Formula  Space group  Theory  Density of states within about 0.2 eV of the Fermi energy [states/eV per atom]
Ta4Au  I4/m, #87  SOGGA11  0.897